L12 SnNi$_{3}$ (space group Pm$\bar{3}$m, no. 221) / DFT-PBEsol / average v$_{F}$: 1.505 10⁵ m/s / G$_{VRH}$: 88.51 GPa / Young's modulus E in the Hill approximation: 229.7 GPa / elastic tensor component C$_{11}$: 274.7 GPa / elastic tensor component C$_{12}$: 146.0 GPa / elastic tensor component C$_{44}$: 109.6 GPa
Ag$_{2}$TaTi (space group P$\bar{6}$m2, no. 187) / DFT-PBEsol (remark: doubtful) / average v$_{F}$: 2.931 10⁵ m/s
Cu$_{2}$AgNi (space group P4/mmm, no. 123) / DFT (r2SCAN) (remark: doubtful) / average v$_{F}$: 4.677 10⁵ m/s
IrLi (space group P$\bar{6}$m2, no. 187) / SCAN (remark: doubtful) / average v$_{F}$: 4.831 10⁵ m/s
fcc Al / DFT (r2SCAN) (remark: doubtful) / average v$_{F}$: 15.24 10⁵ m/s
CrB-type CaSi (space group Cmcm, no. 63) / DFT-PBEsol (remark: doubtful) / average v$_{F}$: 3.464 10⁵ m/s
SnK (space group Cmcm, no. 63) / DFT-PBEsol (remark: doubtful) / average v$_{F}$: 4.428 10⁵ m/s
ε-TiH$_{2}$ (space group I4/mmm, no. 139) / r²SCAN+rVV10 (remark: doubtful) / average v$_{F}$: 2.757 10⁵ m/s
hcp Mg (space group P6$_{3}$/mmc, no. 194) / DFT-PBEsol (remark: doubtful) / average v$_{F}$: 9.617 10⁵ m/s
ZrTiN$_{2}$ (space group P$\bar{6}$m2, no. 187) / DFT (r2SCAN) (remark: doubtful) / average v$_{F}$: 4.190 10⁵ m/s
AuCu3-type YIn3 (space group Pm-3m) / DFT-PBEsol (remark: doubtful) / average v$_{F}$: 6.423 10⁵ m/s
RhCuAl2 (space group P3m1) / DFT (r2SCAN) / average v$_{F}$: 5.916 10⁵ m/s / G$_{VRH}$: 55.18 GPa / Young's modulus E in the Hill approximation: 146.2 GPa / elastic tensor component C$_{11}$: 212.1 GPa / elastic tensor component C$_{12}$: 95.02 GPa / elastic tensor component C$_{13}$: 92.70 GPa
CsCl-type OsZr / DFT-PBE (remark: doubtful) / average v$_{F}$: 9.100 10⁵ m/s
L12 PdAu$_{3}$ (space group Pm$\bar{3}$m, no. 221) / DFT-PBEsol / average v$_{F}$: 9.146 10⁵ m/s / Drude ħω_p (rms average over x, y and z): 7.268 eV / (ρλ)_avg over directions: 9.455 10⁻¹⁶ Ω m²
In$_{2}$Zn (space group Fm$\bar{3}$m, no. 225), in the unit cell of AuIn$_{2}$ / DFT (r2SCAN) (remark: doubtful) / average v$_{F}$: 13.87 10⁵ m/s
TaSbS$_{2}$ (space group P$\bar{6}$m2, no. 187) / DFT (r2SCAN) (remark: doubtful) / average v$_{F}$: 8.364 10⁵ m/s